Computed values

Within PET-MAD-S 1.6 (machine-learned potential), the (10-10) surface of BaMg2 in P63/mmc (11.3 Å film) is found to have a surface energy of 0.47 J/m2.

Within GGA-PBEsol, a (010)-oriented BiMnCa$_2$O$_6$ surface in C2/m (film thickness 8.3 Å) (remark: not the ground state) is found to have a work function of 4.81 eV.

a (10$\bar{1}$0)-oriented Mn$_2$Ge surface in P6$_3$/mmc (film thickness 3.6 Å) was studied in HSE, where its net moment equals 2.73 μB/atom.

Within DFT-LDA, KTlHgSnTe4 in I222 (remark: doubtful: it includes the strain energy of another functional's geometry) is found to have an energy of mixing from Tl2HgSnTe4 and K2HgSnTe4 in the I-42m structure of -6.089 meV/atom.

SnCu$_2$Sc$_2$ in Cmmm was studied in r²SCAN, where its computed band gap equals 0.00 eV.

Ni$_3$CoPd$_2$Ir$_2$Si$_4$ in Fmm2 was studied in GGA-PBEsol, where its volume equals 12.2 Å³/atom.

$\mathrm{Bi_{S}}$[0] in BiRhS$_2$ in R$\bar{3}$m (28-site supercell) was studied in r2SCAN+SOC (remark: doubtful), where its density of states within about 0.4 eV of the Fermi level equals 0.333 states/eV per atom.

Within r²SCAN, the (10-10) surface of Zr2Co3Al in P63/mmc (4.4 Å film) is found to have a net moment of 0.49 μB/atom.

Br substituting for Ge in half-Heusler TiPtGe in F-43m (1 in 8) was studied in PET-OMat-S (machine-learned potential), where its substitution energy equals 2.90 eV.

Within r²SCAN, ZrScS in P4/nmm is found to have a computed band gap of 0.00 eV.

Within r2SCAN+rVV10, a (10$\bar{1}$1)-oriented Co$_2$Sb$_3$ surface in R$\bar{3}$c (film thickness 10.5 Å) is found to have a computed band gap of 0.00 eV.

a (100)-oriented AlCd$_2$AgSe$_4$ surface in I$\bar{4}$2m (film thickness 12.0 Å) was studied in HISS, where its ionization energy equals 6.85 eV.

Zr substituting for Nb in NbSe4 in C2/c (1 in 6) was studied in HSE (remark: doubtful: the cells may differ in a second way, such as a distortion that only some of them made, so their differences needn't come from the stated change), where its density of states within about 0.4 eV of the Fermi level equals 0.111 states/eV per atom.

Within HSE, $\mathrm{V_{In}}$[0] in InGeBr$_3$ in P$\bar{1}$ (30-atom cell, chemical potentials of the pure elements) (remark: doubtful: it includes the strain energy of another functional's geometry) is found to have a defect formation energy of 0.84 eV.

An atomically thin sheet of In$_6$TeS$_2$Se$_3$ in Cm (number of layers: 2) was studied in SG4 (remark: doubtful), where its electron affinity equals 4.29 eV.

Within HSE06+D3, SbS2 in C2/m is found to have a computed band gap of 1.48 eV.